Calculated properties

Q: What does PBEsol on HSE06 geometries give for Ge on Si's site next to interstitial Cu in alpha-quartz SiO2 (space group P3221) (charge 0, spin 1/2, about C1 symmetry, nucleus: Cu with 2 O at 1.93 to 1.98 Å and 1 Ge at 2.33 Å, part of the defect and with the most spin) (remark: transition-metal guests' couplings missed their lab check; this charge is never the stable one; much of the isotropic part may be the PAW potential's error; the orbital term is left out, and may be large)?
A: The ⁶³Cu isotropic hyperfine constant is 355 MHz.

Task: estimate the rev-vdW-DF2 result for the reaction Ti(CH3)Cl3* → Ti(CH2)Cl3* + H* on Si-terminated C54-TiSi2(111) precovered with 17.6 Ti per nm² (1.36 nm² cell) (remark: this method missed its lab check on clean surfaces' barriers; the program warned about an electronic state; it may split as it lands).
Answer: activation energy from the adsorbed reactant 0.39 eV

Task: estimate the PBE0-D3(BJ)//ωB97X-D3(BJ) result for an intermediate of the gas-phase ligand exchange TaH2Cl3 + BH3 → TaH3Cl2 + BH2Cl (singlet, with both the old and the new bonds) (remark: not checked against measurements).
Answer: relative enthalpy ΔH at 298 K (isolated reactants taken as zero) -101.1 kJ/mol

Q: What does r²SCAN molecular dynamics give for one impact of a neutral 25 eV Ar atom on hydroxylated monoclinic HfO2(-111), with 2.3 terminal OH and 2.3 bridging OH per nm², after 4.6 exchanges per nm² of OH for F (incident along the normal, aimed at a point 0.1 Å from the highest Hf atom, on a line that passes 1.88 Å from F 0.6 Å above the top and 0.10 Å from Hf 0.4 Å below the top, slab at 0 K, depths below the host's highest atom, negative above it) (remark: one trajectory, not a mean)?
A: The depth of the incident particle at 1.2 fs is -4.02 Å, the depth of the incident particle at 7.1 fs is -3.37 Å, the depth of the incident particle at 13 fs is -2.72 Å, the depth of the incident particle at 18.9 fs is -2.07 Å, the depth of the incident particle at 24.9 fs is -1.46 Å and the depth of the incident particle at 30 fs is -1.13 Å.